DFT results

InAuZrCl6 [#156] was studied in HSE06 (remark: doubtful: it includes the strain energy of another functional's geometry), where its In2ZrCl6–Au2ZrCl6 mixing energy (P-3m1 endmembers as reference) equals -3.131 meV/atom.